| Compound | System | Method | Remark | Arrhenius activation energy referenced to the adsorbed state at 250 °C [eV] | log10(ν / s⁻¹) of the reaction out of the adsorbed state at 250 °C | log10(k/s⁻¹) from the adsorbed state at 250 °C | log kb (base 10, backward reaction, s⁻¹) at 250 °C | log10 of the reactive sticking coefficient at 250 °C |
|---|---|---|---|---|---|---|---|---|
| chlorinated (-111) surface of monoclinic HfO2 with terminal and bridging Cl coverages of 2.3 and 6.9 nm⁻², respectively | reaction Cl* + Hf(OtBu)4 → OtBu* + HfCl(OtBu)3 (Hf(OtBu)4 = tetrakis(tert-butoxo)hafnium), 1.31 nm² periodic slab, gas held at 10 Pa | transition-state theory on r2SCAN+rVV10 | this method missed its lab check on sticking probabilities; a higher saddle may lie on the way; crowded by its periodic images; includes the strain of a crowded layer | 2.30 | 8.7 | -13.5 | -13.2 | -24.3 |